Calculated properties

LaRhSe (P3m1) | r2SCAN | electric field gradient (EFG) V$_{zz}$ at selenium nuclei -16.1 ×10²¹ V/m² | Se-site field-gradient asymmetry parameter 0.00
CrBr2F2 (Cmmm) | HSE06 | calculated direct gap E$_g$^dir 1.07 eV
YCoIr$_2$Ga$_4$ (R$\bar{3}$m) | r2SCAN (remark: metallic, and in good metals electrons carry most of the heat) | K/μ 2.50 | longitudinal speed of sound 4.40 km/s | shear sound velocity 2.25 km/s | mean sound speed 2.52 km/s | θ$_{Debye}$ 298 K | glass limit of κ$_{lat}$ 0.78 W/m-K
La5Ge3Se (P63/mcm) | r2SCAN | La 5d PDOS at E$_F$ (states/eV/La atom) 0.83 | La 4f PDOS at E$_F$ (states/eV/La atom) 0.064 | Ge 4s PDOS at E$_F$ (states/eV/Ge atom) 0.008 | Ge 4p PDOS at E$_F$ (states/eV/Ge atom) 0.11 | Se 4p PDOS at E$_F$ (states/eV/Se atom) 0.036